Task: estimate the PBEsol result for ordered CdS0.2Se0.8 (space group I-4).
Answer: ΔE_f -0.6 eV atom⁻¹

Q: What does PET-OMat-S (machine-learned potential) give for InGa3N2As2 (space group P3m1)?
A: The ΔE_f is 0.0 eV atom⁻¹.

Q: What does r2SCAN give for In3AlGa2Sb6 (space group P31m)?
A: The ΔE_f is -0.2 eV atom⁻¹.

Task: estimate the BLYP result for NiCu2Si (space group I4/mmm).
Answer: ΔE_f 0.0 eV atom⁻¹

Q: What does LDA give for Na3IF2 (space group P-3m1)?
A: The ΔE_f is -2.2 eV atom⁻¹.

Task: estimate the WC result for barium metatantalate (space group P4/mmm) (remark: doubtful: it includes the strain energy of another functional's geometry).
Answer: ΔE_f -3.0 eV atom⁻¹

Q: What does PBEsol give for ScRhZn2Cd2 (space group Imm2)?
A: The ΔE_f is -0.3 eV atom⁻¹.

Q: What does PBEsol give for CuGa2AsS2 (space group I-4m2)?
A: The ΔE_f is -0.5 eV atom⁻¹.

Q: What does PBEsol give for ScCu2Si2 (space group I4/mmm)?
A: The ΔE_f is -0.6 eV atom⁻¹.

Q: What does LDA give for VPdNi2Ge2 (space group P4mm) (remark: doubtful: it includes the strain energy of another functional's geometry)?
A: The ΔE_f is -0.3 eV atom⁻¹.

Q: What does r2SCAN give for Pb2Se3S (space group R-3m)?
A: The ΔE_f is -0.1 eV atom⁻¹.

Q: What does PBEsol give for Pd5PtSn2 (space group I4/mmm)?
A: The ΔE_f is -0.5 eV atom⁻¹.

Q: What does SOGGA give for TiMoP2 (space group P-3m1)?
A: The ΔE_f is -1.0 eV atom⁻¹.

Task: estimate the r2SCAN result for CdIn2GeAs4 (space group I-42m).
Answer: ΔE_f -0.3 eV atom⁻¹

Q: What does PBEsol give for In2GaAlSb4 (space group I-4)?
A: The ΔE_f is -0.1 eV atom⁻¹.

Task: estimate the PET-OMat-S (machine-learned potential) result for lanthanum mononitride (space group P6_3/mmc).
Answer: ΔE_f -1.4 eV atom⁻¹
In experiments on LaN (Fm-3m), the formation enthalpy is -299.4 kJ/mol, or -1.552 eV/atom (298 K).

Q: What does PBEsol give for Ti4AgSiN2 (space group P-6m2)?
A: The ΔE_f is -1.2 eV atom⁻¹.

Q: What does mBEEF give for ordered W0.75Mo0.25C (space group Cmm2)?
A: The ΔE_f is -0.1 eV atom⁻¹.

Task: estimate the PET-OMAD-S+D3(BJ) (machine-learned potential) result for CsMgAgS2 (space group Cmme).
Answer: ΔE_f -1.1 eV atom⁻¹

Q: What does PET-OMat-S (machine-learned potential) give for V4Au3 (space group P6/mmm)?
A: The ΔE_f is 0.2 eV atom⁻¹.

Task: estimate the MS1 result for ordered AuGa0.25Al0.75 (space group P4/mmm).
Answer: ΔE_f -0.3 eV atom⁻¹

Q: What does MACE-MPA-0 (machine-learned potential) give for LiLa2CuO2Te2 (space group P-4m2)?
A: The ΔE_f is -2.2 eV atom⁻¹.

Task: estimate the HSE06 result for LiTiRhGe (space group F-43m).
Answer: ΔE_f -0.9 eV atom⁻¹

Q: What does HSE06 give for Mg4Hg2Te3S3 (space group P1)?
A: The ΔE_f is -0.9 eV atom⁻¹.